Calculated properties

- NbRuGe [P6̄m2, #187]: DFT (PBEsol) formation energy per atom -0.43 eV atom⁻¹
- Ga₂Al₂Te₅Se [Cm, #8]: r2SCAN+D3(BJ) atomic volume 28.1 Å3/atom
- orthorhombic tridymite (SiO₂) [C222₁, #20], under uniaxial strain of -3% in the [001] direction: DFT (r2SCAN) wavenumber of the lowest-lying optical phonon at the Brillouin zone centre (negative if imaginary) 52.07 1/cm
- monoclinic NiP₂, ε_biax = +1.5% in the (010) plane: DFT (r2SCAN) longest P bond length in the first coordination shell 2.236 Å, lattice strain perpendicular to the (010) planes -0.544 %